DFT results

Compound, Symmetry, Functional, Result
Sc4Nb2C3Bi3, C2/c, r2SCAN, average partial charge on scandium by Bader partitioning 1.58 e; average partial charge on niobium by Bader partitioning 1.29 e; average partial charge on carbon by Bader partitioning -2.11 e; average partial charge on bismuth by Bader partitioning -0.85 e
Gd3Au4Al2, C2/m, r2SCAN, average partial charge on gadolinium by Bader partitioning 1.63 e; average partial charge on gold by Bader partitioning -1.91 e; average partial charge on aluminum by Bader partitioning 1.38 e
VGa12Al6, R-3, r2SCAN, average partial charge on vanadium by Bader partitioning 0.23 e; average partial charge on gallium by Bader partitioning -0.33 e; average partial charge on aluminum by Bader partitioning 0.61 e
Ce5Mg41, I4/m, r2SCAN, average partial charge on cerium by Bader partitioning 0.99 e; average partial charge on magnesium by Bader partitioning -0.05 e